First-principles data

low-cristobalite SiO2(101) (single-silanol coverage: 4.9 nm⁻²), band of the Si-O stretch of OH bonded to Si (mixed with the bend of OH bonded to Si; motion of the slab's own bonds; 6 modes per cell) at the reacting site before the step O-H* + SiMe3(NEt2) → O-SiMe2(NEt2)* + CH4, 1.6 nm² cell | r2SCAN+rVV10 (remark: such values missed their lab check in r2SCAN+rVV10) | intensity-weighted harmonic frequency ΣI_iω_i/ΣI_i: 916 1/cm | ν̃_harm with H replaced by ²H: 879 1/cm
β-Si3N4(0001) with 6.0 NH2 and 6.0 NH per nm², band of the N-C stretch of CH2 bonded to C and N (mixed with the N-C stretch of CH3 bonded to N; the higher in wavenumber of 2 such; 3 modes per cell) at the reacting site after the step N-H* + Hf(NEtMe)4 → N-Hf(NEtMe)3* + HNEtMe, 1.5 nm² cell | r2SCAN+rVV10 (remark: such values missed their lab check in r2SCAN+rVV10; the product may have lower forms) | intensity-weighted harmonic frequency ΣI_iω_i/ΣI_i: 1158 1/cm
otherwise H-covered Si(110), band of the antisymmetric deformation of GeH3 bonded to Ge (mixed with the antisymmetric deformation of GeH3 bonded to Si; 2 modes per cell) at the reacting site after the step Ge2H6(g) → GeH3* + GeH3* (at two bonded surface atoms (bare Si and bare Ge)), 1.3 nm² cell | rev-vdW-DF2 (remark: the product may have lower forms) | intensity-weighted harmonic frequency ΣI_iω_i/ΣI_i: 838 1/cm
pristine Mo(110) slab, band of the wag of H bonded to Mo and Si (one mode per cell) at the reacting site before the step SiH2* → SiH* + H* (earlier: SiH4 dissociates at its bond to H, then the fragment gives H to the face), 1.1 nm² cell | rev-vdW-DF2 (remark: such values missed their lab check in r2SCAN+rVV10) | vibrational frequency in the harmonic approximation: 293 1/cm
wurtzite GaN in P63mc, Ca on Ga's site next to interstitial F, charge -1, C1 symmetry, local vibrational mode: the 7th highest of 9, in a phonon gap | DFT-r2SCAN (remark: its lab check passed, but had no case like this) | vibrational frequency in the harmonic approximation: 408 1/cm
OH-covered monoclinic HfO2(-111) (2.3 terminal OH nm⁻², 2.3 bridging OH nm⁻²), band of the symmetric Hf-O stretch of O bonded to two Hf and Mo (mixed with the antisymmetric Mo-F stretch of F bonded to Hf and Mo; Hf-O stretch of OH bonded to two Hf; one mode per cell) at the reacting site before the step O-MoF5* + H2O → O-MoF4(OH)* + HF (earlier: MoF6 binds at O-H and loses F as HF), 1.3 nm² cell | DFT-PBEsol (remark: such values missed their lab check in r2SCAN+rVV10; other bonds also changed, which the equation doesn't show; less sure, as it couples to atoms that were held) | vibrational frequency in the harmonic approximation: 418 1/cm
gallium arsenide, arsenic-on-gallium antisite neighboring boron at the gallium position, charge +1, Cs symmetry, local vibrational mode: the 3rd highest of 3 | HSE06 at r2SCAN's lattice | harmonic frequency calculated in the 64-atom host supercell with one k-point: 521 1/cm